HSE06 predicts that TiPt3Au2 (Cmmm) has a formation energy of -0.54 eV/atom.
r2SCAN gives Ba2Cu2AsSbF2 (P4mm) (+2.4% biaxial strain in the (001) plane) (remark: doubtful) an energy relative to the unstrained cell of 5.727 meV/atom.
PET-OMat-S (machine-learned potential) gives TiCo6Ge6 (P6/mmm) (uniaxial [0001] strain of -2.25%) an energy relative to the unstrained cell of 7.430 meV/atom and a uniaxial stress, positive in tension of -8.060 GPa.
HSE06 gives Y9Al3SO2 (P-3m1) (uniaxial [0001] strain of +1.5%) a density of states within about 0.4 eV of the Fermi level of 0.566 states/eV per atom.